Simulation summary

At the SCAN level, NbTaAsP [#25] (under biaxial strain of -1% in the (001) plane) shows a density of states within about 0.2 eV of the Fermi energy of 0.107 states/eV per atom.
According to DFT (r2SCAN), Co4Cr3Ge2 [#164] has a density of states within about 0.2 eV of the Fermi energy of 0.614 states/eV per atom, a spin polarization ratio near the Fermi energy of 35.59 % and a maximum site-projected spin moment of 2.547 Bohr magnetons.